Calculations on NbS₈Ta (P422) with GGA-PBEsol yield a ΔH_f of -0.69 eV per atom.

With M11-L, we obtain for C9H6AuClN3PS3 (P-1) (at 4 GPa) (remark: doubtful) a CBM effective mass of 4.48 m₀.

With r²SCAN+SOC, we obtain for Mo₅Ta₂V (I4/mmm) a V/N of 15.8 Å³/atom.

With r²SCAN, we obtain for C₄Hf₂MoSi (P3m1) a R(589 nm) of 28.77 %, a refractive index at 589 nm of 3.039, an extinction coefficient k at 589 nm of 0.868, a refractive index at 193 nm of 2.074 and an extinction coefficient k at 193 nm of 2.102.

Calculations on lithium bisulfide (LiHS) (Pmc2₁) with DFT-LDA yield a CBM effective mass of 0.44 m₀.

Calculations on Pd2AuIn (P4/mmm) with MS1 yield a near-Fermi-level density of states (DOS, window half-width ≈ 0.2 eV) of 0.172 states/eV per atom and an average Fermi velocity of 6.496 10⁵ m/s.

With GGA-PBEsol, we obtain for B₂O₇SiSr₂ (P4̄2₁m) a V/N of 11.1 Å³/atom.

With HSE, we obtain for Fe₂Pd₄S₃Se (Cm) (remark: doubtful: the run may have ended in a false, metastable or unconverged electronic or spin state) a near-Fermi-level density of states (DOS, window half-width ≈ 0.2 eV) of 0.198 states/eV per atom.

Calculations on InIr₂O₇Y (Imma) with r²SCAN yield a near-Fermi-level density of states (DOS, window half-width ≈ 0.4 eV) of 0.424 states/eV per atom, a Hill-averaged shear modulus G_H of 99.70 GPa, a modulus of elasticity (Hill average) of 259.6 GPa, a VRH Poisson's ratio of 0.302, a polycrystalline longitudinal sound velocity of 6.214 km s⁻¹ and a polycrystalline shear wave velocity of 3.312 km s⁻¹.

Calculations on CuFe₂Se₄ (C2/m) with DFT-LDA (remark: doubtful: it includes the strain energy of another functional's geometry) yield a ΔH_f of -0.16 eV per atom.

Calculations on AsBiGa₂Sn₄ (Aem2) ((001) biaxial strain, ε = +3.6%) with GGA-PBEsol yield a V/N of 32.0 Å³/atom.

Calculations on GdCoIn5 (P4/mmm) with GGA-PBEsol yield a softest optical mode frequency at q = 0 (negative if unstable) of 70.28 cm^-1.

Calculations on Ag₄In₃Sb (Cmmm) with GGA-PBEsol (remark: doubtful) yield a near-Fermi-level density of states (DOS, window half-width ≈ 0.2 eV) of 0.404 states/eV per atom.

Calculations on Ge₃H₃LuO₆ (R3m) with mBJ yield a directionally averaged hole effective mass (harmonic mean) of 3.652 m₀.

Calculations on LiAs3O8 (C2/m) (+3% biaxial strain in the (001) plane) with r²SCAN yield a distance from oxygen to the furthest atom in its first coordination sphere of 1.870 Å and an out-of-plane strain ε_⊥ for the (001) orientation of -1.321 %.

Calculations on Ba2SnGeO6 (P4/mmm) with DFT-LDA yield a ΔH_f of -2.55 eV per atom.